Simulation summary

Crystal	Symmetry	System	Functional	Result
Mg2IrIn	I-4m2	Mössbauer hyperfine parameters of 193Ir	DFT (r2SCAN)	quadrupole splitting (Ir) -1.48 mm/s; field gradient Vzz (Ir) -9.62 ×10²¹ V/m²; field gradient's asymmetry (Ir) 0.00
ScTiIr2	P4/mmm	193Ir Mössbauer spectrum	DFT (r2SCAN)	quadrupole splitting (Ir) 1.24 mm/s; field gradient Vzz (Ir) 8.03 ×10²¹ V/m²; field gradient's asymmetry (Ir) 0.00
CaAuGaAl	Cmc21	Mössbauer hyperfine parameters of 197Au	DFT (r2SCAN)	quadrupole splitting (Au) -0.83 mm/s; field gradient Vzz (Au) -6.93 ×10²¹ V/m²; field gradient's asymmetry (Au) 0.89
Ca3Ag8Au	R3m	Mössbauer hyperfine parameters of 197Au	DFT (r2SCAN)	quadrupole splitting (Au) -0.05 mm/s
Sc5IrPt2	Pbam	Mössbauer hyperfine parameters of 193Ir	DFT (r2SCAN)	quadrupole splitting (Ir) -6.37 mm/s; field gradient Vzz (Ir) -40.2 ×10²¹ V/m²; field gradient's asymmetry (Ir) 0.41
Ir2HfAl	I4/mmm	Mössbauer hyperfine parameters of 193Ir	DFT (r2SCAN)	quadrupole splitting (Ir) 1.61 mm/s; field gradient Vzz (Ir) 10.4 ×10²¹ V/m²; field gradient's asymmetry (Ir) 0.00
IrCuIn2	Amm2	Mössbauer hyperfine parameters of 193Ir	DFT (r2SCAN)	quadrupole splitting (Ir) 1.91 mm/s; field gradient Vzz (Ir) 12.3 ×10²¹ V/m²; field gradient's asymmetry (Ir) 0.09
Y3Pt2Au	Cmmm	Mössbauer hyperfine parameters of 197Au	DFT (r2SCAN)	quadrupole splitting (Au) -0.41 mm/s; field gradient Vzz (Au) -3.50 ×10²¹ V/m²; field gradient's asymmetry (Au) 0.77
La2IrSn8	P4/mmm	Mössbauer hyperfine parameters of 193Ir	DFT (r2SCAN)	quadrupole splitting (Ir) 0.75 mm/s; field gradient Vzz (Ir) 4.84 ×10²¹ V/m²; field gradient's asymmetry (Ir) 0.00
Mn5Pd6Au	Immm	Mössbauer hyperfine parameters of 197Au	DFT (r2SCAN)	quadrupole splitting (Au) -0.88 mm/s; field gradient Vzz (Au) -8.28 ×10²¹ V/m²; field gradient's asymmetry (Au) 0.16
Mg2Ir2Zn	P4/mbm	Mössbauer hyperfine parameters of 193Ir	DFT (r2SCAN)	quadrupole splitting (Ir) -1.52 mm/s; field gradient Vzz (Ir) -9.65 ×10²¹ V/m²; field gradient's asymmetry (Ir) 0.37
Ag3IrI2Cl6	C2/m	Mössbauer hyperfine parameters of 193Ir	r2SCAN+rVV10	quadrupole splitting (Ir) 1.10 mm/s; field gradient Vzz (Ir) 6.79 ×10²¹ V/m²; field gradient's asymmetry (Ir) 0.56